According to HSE06, CaMgS2 (P4/mmm) (+2.4% biaxial strain in the (001) plane) has a calculated lowest direct bandgap of 3.058 eV, an E_strained − E_unstrained of 10.23 meV/atom and an average in-plane stress (tensile positive) of 3.186 GPa.